DFT results

An In atom (bonded to 5 O; 3.56 Å from the defect) at an O vacancy (charge +2; the missing O was bonded to 3 In and 1 Ga; nearest metals In at 2.4 Å, In at 2.4 Å, In at 2.7 Å, Ga at 3.0 Å and Ga at 3.5 Å) in amorphous indium-gallium oxide (3:1 In:Ga) was studied in LAK on r²SCAN geometries (remark: such values missed their lab check, which had only other elements; a learned potential made the glass; includes a lasting rearrangement of the glass), where its ¹¹⁵In quadrupolar coupling constant C_Q equals -313 MHz.
Within r²SCAN+rVV10, hydroxylated wurtzite ZnO(0001) (5.6 bridging OH/nm²) following adsorption of 0.9 HCl/nm² (1.08 nm² supercell) (remark: a rebuilt layer, which a real surface needn't reach; the polar slab has an unscreened field) is found to have a change in vacuum level on surface modification, aligned to the potential in the slab interior of 1.30 eV.
Within scalar-relativistic r²SCAN, the Y + Hf system (two neutral atoms in free space) (lowest state found, V(r)/(Z_1Z_2e²/4πε_0r)) (remark: not checked against measurements) is found to have a Coulomb screening function at an internuclear distance of 0.35 Å of 0.0821, a Coulomb screening function at an internuclear distance of 0.4 Å of 0.0643, a Coulomb screening function at an internuclear distance of 0.45 Å of 0.0510, a Coulomb screening function at an internuclear distance of 0.5 Å of 0.0403, a Coulomb screening function at an internuclear distance of 0.6 Å of 0.0252 and a Coulomb screening function at an internuclear distance of 0.7 Å of 0.0166.
F atom elimination upon electron attachment to isolated NbF5(NH3) yielding NbF4(NH3)⁻ as fragments held weakly together was studied in r²SCAN-D4//ωB97X-D3(BJ) (remark: not checked against measurements), where its thermodynamic threshold energy at 0 K equals 5.11 eV.